Calculated properties

Compound & Case & Method & Remark & Harmonic wavenumber [cm-1] \\
\hline
Si(001)-(2×1) surface terminated with hydrogen except at the reaction site & band of the symmetric C-H stretch of CH3 bonded to Ge (one mode per cell) at the reacting site after the step SiH3CH3(g) → SiH3* + CH3* (at neighbouring atoms of two dimers in one row (bare Ge and bare Ge)), in-plane cell area of 2.4 nm² & rev-vdW-DF2 & the product may have lower forms & 2945 \\
α-cristobalite SiO$_2$(101) surface with 4.9 single silanol groups per nm² & band of the O-H stretch of hydrogen-bonded OH bonded to Si (the lower in wavenumber of 2 such; one mode per cell) at the reacting site after the step Hf-O-H* + SiCl4 → Hf-O-SiCl3* + HCl (earlier: HfCl4 binds at O-H and loses Cl as HCl, then H2O replaces the grafted group's Cl with OH, releasing HCl (three times)), in-plane cell area of 1.6 nm² & rev-vdW-DF2 & such values missed their lab check in r2SCAN+rVV10; the product may have lower forms & 3302 \\